Computed values

[PBEsol+DMFT at 600 K, paramagnetic] CdI2-type titanium dichloride, double counting: following, kelvin: 600: charge gap of the paramagnetic DMFT solution = 1.3 eV, largest long-lived local moment along one axis in paramagnetic DMFT = 1.9 μB, largest instantaneous local magnetic moment along one axis from DMFT = 2.08 μB
[DFT-r2SCAN] thallium manganese chromium oxide (TlMn3CrO8) (space group R-3m): calculated Eg (direct) = 1.44 eV
[DFT-r2SCAN] calcium cobalt boride (CaCo12B6) (space group R-3m): magnetic moment per atom = 0.5 Bohr magnetons per atom
[r2SCAN+rVV10 with independent particles and HSE06's gap] indium protactinium oxide (InPaO4) (space group C2/c), gap: HSE06, wavelength: 589, thickness: 500: ε∞ (IPA) = 4.70
[r2SCAN+U+rVV10] cesium manganese palladium chloride (Cs2MnPdCl6) (space group P4/mmm): density = 4.15 g/cm³, energy above the convex hull of competing phases = 12 meV atom⁻¹
[DFT-HSE06] gadolinium lutetium aluminum sulfide (Gd2LuAlS6) (space group P21/c): Eg (HSE06) = 2.95 eV
[r2SCAN+rVV10] InF3 (indium(III) fluoride) (space group R-3c), no spin: calculated Eg (direct) = 5.12 eV; vs experimental value: InF3 (R-3c): band gap = 8.2 eV
[DFT-HSE06] sodium mercury tin telluride (Na2HgSnTe4) (space group I-42m): magnetic moment per atom = 0.0 Bohr magnetons per atom
[DFT-r2SCAN] Os-Ir-Cu compound Os3Ir2Cu3 (space group P-6m2): formation energy = 0.1 eV atom⁻¹
[r2SCAN+U+rVV10] Co1 H6 Ni1 O6 (space group P1): max. atomic moment = 1.65 μB, magnetization = 0.00 T, energy gain of the FM state over the most stable alternative spin configuration = -14 meV per magnetic atom
[r2SCAN+D4] AuGaCl5 (space group C222), no spin: density = 3.16 g/cm³
[DFT-PBEsol] Bi4 O5 Se1 (space group P-1): density = 9.42 g/cm³
[r2SCAN+rVV10] Zn2BPN4 (space group I-4): calculated bandgap energy = 3.6 eV
[DFT-r2SCAN] DyPt2Al (space group P63/mmc): density = 13.01 g/cm³, energy above the convex hull of competing phases = 18 meV atom⁻¹, density of states at the Fermi level = 0.46 per eV per atom
[r2SCAN+rVV10] Al1 Cl5 Cr2 Se1 (space group Cm): calculated Eg (direct) = 1.30 eV
[PBEsol+DMFT at 600 K] λ-manganese dioxide, double counting: following, kelvin: 600: relative DMFT spectral weight of the magnetic ions at the poorer gap edge (taken as 0 for no gap or a gap set by a wide band) = 57 %, site-averaged persistent magnetic moment μ_Mn in DMFT = 2.9 μB
[DFT-r2SCAN] Cs2Zn3Nb2S9 (space group P1): magnetic moment per atom = 0.0 Bohr magnetons per atom
[r2SCAN+rVV10] Na3AgAu2Bi2 (space group C2/m): average volume per atom = 25 A^3/atom
[DD-r2SCANH with spin-orbit coupling] LiGaS2 (lithium gallium sulfide) (space group Pna21): Eg^dir − Eg (DD-r2SCANH) = 0.00 eV
[r2SCAN+rVV10] rubidium arsenide (Rb3As7) (space group P21): magnetic moment per atom = 0.0 Bohr magnetons per atom
[r2SCANh] F3 Ge2 Li7 O6 (space group Cmc21): calculated Eg (direct) = 5.81 eV, density = 3.13 g/cm³, energy above the convex hull of competing phases = 16 meV atom⁻¹
[r2SCAN+U] CsCrO2 (space group I-42d): magnetic moment per atom = 0.8 Bohr magnetons per atom
[DFT-r2SCAN] layered LiFeO2 (space group R-3m): μ_0M (r2SCAN) = 0.00 T
[DFT-r2SCAN] calcium nickel germanide (CaNi2Ge2) (space group I4/mmm): density = 6.15 g/cm³, energy above the convex hull of competing phases = -43 meV atom⁻¹, cohesive energy per atom = 4.39 eV atom⁻¹, density of states at the Fermi level = 0.58 per eV per atom
[r2SCAN+rVV10] barium thorium selenide (Ba3ThSe7) (space group Imm2): calculated bandgap energy = 1.2 eV
[DFT-r2SCAN] cobalt tin selenide (Co2SnSe4) (space group P-42m): max. atomic moment = 2.25 μB, magnetization = 0.00 T, energy gain of the FM state over the most stable alternative spin configuration = -132.3 meV per magnetic atom
[DFT-r2SCAN] lithium copper cobalt oxide (Li2Cu2Co5O10) (space group P-3m1): density = 5.78 g/cm³, energy above the convex hull of competing phases = 42 meV atom⁻¹, cohesive energy per atom = 4.68 eV atom⁻¹, density of states at the Fermi level = 0.16 per eV per atom
[DFT-HSE06] Cu1 Fe1 La1 O5 Sr1 (space group Pmm2): Eg (HSE06) = 2.76 eV
[DFT-r2SCAN] Ta-Co compound TaCo3 (space group P63/mmc): max. atomic moment = 0.89 μB, magnetization = 0.46 T, magnitude of the spin polarization at the Fermi level = 92 %, energy gain of the FM state over the most stable alternative spin configuration = 38 meV per magnetic atom
[DFT-r2SCAN] ScPaF8 (space group P-42c): average volume per atom = 12 A^3/atom
[a study of an altermagnet's splitting in HSE06 (with r2SCAN's k-mesh correction)] Ba1 Cu1 Ga1 La1 O5 (space group Cc) (remark: from a coarse k-mesh): mean AM spin splitting at the HSE06 level = 0.010 eV
[r2SCAN+rVV10] SnClF (tin(II) chloride fluoride) (space group Pnma): formation energy = -1.8 eV atom⁻¹